Q: What does HSE06+D3 give for cinnabar (HgS) [P3221] (+1.5% shear strain between [0001] and [1-100])?
A: The lowest optical phonon at the zone centre (negative if imaginary) is 32.57 cm⁻¹.

Task: estimate the HISS result for CaFeOS [P21] (+2.4% biaxial strain in the (100) plane).
Answer: magnetic moment 0.0 μB/atom